Within HSE06 (relaxed in HSE06), interstitial oxygen in low-density amorphous InGaZnO4 (4.75 g/cm³) (at a site where it rests at charge 0 as a peroxide ion, with O bonded to Ga at 1.86 Å, and O bonded to Zn at 1.97 Å, In at 2.14 Å) (remark: a learned potential made the glass; not checked against measurements, and a related check on crystals missed; one site in one model) is found to have an Ec − ε(0/-1) of 0.60 eV, an Ec − ε(-1/-2) of 1.31 eV, an ε(0/-2) − Ev of 1.68 eV, an ε(0/-1) − Ev of 2.03 eV and an ε(-1/-2) − Ev of 1.33 eV.